Computed values

Compound & Symmetry & Theory & Remark & Excess enthalpy over a mechanical mixture of P2/m AlTaS₄ and P2/m AlTaSe₄ [meV/atom] \\
\hline
AlTaSe2S2 & P-1 & OFR2 & doubtful: it includes the strain energy of another functional's geometry & 5.212 \\
AlTaSe3S & C2/m & r²SCAN+D3(BJ) & doubtful: the cell and its end members may not have kept one structure & 2.117 \\